DFT results

1. hydroxylated α-Al₂O₃(11̄02) substrate with 4.1 × 10¹⁴ terminal and 4.1 × 10¹⁴ bridging OH groups per cm², surface O atom (bonded to 4 Al; 2.3 Å below the surface's top heavy atom; one of 10 alike): r²SCAN+rVV10 minimum O–Al bond length 1.88 Å, distance from O to its farthest bonded Al neighbor 2.01 Å